Computed values

- Cs1 Pt4 Te2 in Cmmm, No. 65: r²SCAN volumetric mass density 11.20 g cm⁻³, energy above the convex hull of competing phases 164 meV per atom, cohesive energy (E_coh) 4.31 eV per atom, D(EF) 0.90 per eV per atom
- Ba8 O24 W2 Zr5 in Cmmm, No. 65, ion: Cu, by: interstitial, directions: 1: r²SCAN (on a learned potential's structures, which DFT didn't relax again where its forces were small, with any size correction from that potential's own relaxations) Em (Cu_i, lowest-barrier path) 4.54 eV
- Ni1 Ti3 in P4_2/nbc, No. 133: r²SCAN modulus of rigidity (G) 29 GPa, Young's modulus E 81 GPa
- In3 Pt5 in Pbam, No. 55: r²SCAN theoretical VBM–CBM gap 0.00 eV
- Cs2WO4 (cesium tungstate) in Fmm2, No. 42, (1 1 1) face: r²SCAN+rVV10 surface energy per unit area 0.26 J m⁻²
- α-bismuth tetratitanate: HSE06 theoretical smallest direct gap 3.95 eV
- Ca2 O6 V1 W1 in P2_1/c, No. 14, (0 1 0) face: r²SCAN r2SCAN molecular adsorption energy of CH4 -0.22 eV
- F12 S2 Si1 in R-3, No. 148, (0001) face: r²SCAN+rVV10 surface energy per unit area 0.08 J m⁻²
- Pd4 Ti1 Zn3 in P2_1/m, No. 11, (1 0 0) face: r²SCAN electron work function 4.66 eV
- Al2 B1 O6 Sc1 in Pnma, No. 62: r²SCAN heat of formation -3.26 eV per atom
- C1 Sc1 W1 in Imma, No. 74: PBEsol modulus of rigidity (G) 83 GPa, Young's modulus E 213 GPa
- Cu2 Ni1 Sb2 Zn1 in I2_12_12_1, No. 24: r²SCAN+rVV10 modulus of rigidity (G) 33 GPa, Young's modulus E 91 GPa
- chalcopyrite silver indium telluride: a fit to the RPA's screening (on r²SCAN's bands) inverse screening radius 1.13 Å⁻¹
- ScTe (scandium monotelluride) in P4/nmm, No. 129, NM calculation: r²SCAN+rVV10 heat of formation -1.30 eV per atom
- As16 Cd7 Mo1 in I222, No. 23: r²SCAN volumetric mass density 5.70 g cm⁻³, energy above the convex hull of competing phases 123 meV per atom, cohesive energy (E_coh) 2.50 eV per atom
- GeS (germanium monosulfide) in P-3c1, No. 165: optB86b-vdW magnetic moment per atom 0.00 μB per atom
- TaW4 in I4/m: r²SCAN incompressibility 296 GPa
- Ag1 O12 Pd7 in P2/m, No. 10: r²SCAN modulus of rigidity (G) 52 GPa, Young's modulus E 143 GPa
- Gd2Hf2O7 (gadolinium hafnate) in Pmm2, No. 25: r²SCAN volumetric mass density 8.95 g cm⁻³, cohesive energy (E_coh) 7.49 eV per atom
- Al1 Be3 N3 in R-3, No. 148: r²SCAN heat of formation -1.20 eV per atom
- S1 Se1 Ta1 in R3m, No. 160: r²SCAN+rVV10 volumetric mass density 7.74 g cm⁻³, energy above the convex hull of competing phases 4 meV per atom, D(EF) 0.52 per eV per atom
- S2 Ta9 Ti2 in I4/mmm, No. 139: r²SCAN heat of formation -0.47 eV per atom
- Tl2LaCl5 in Pnma: HSE06 theoretical smallest direct gap 4.35 eV, theoretical band gap with SOC 4.04 eV
- Rh2 Sn1 Ti1 in I4/mmm, No. 139: r²SCAN cell volume per atom 15.5 Å³ per atom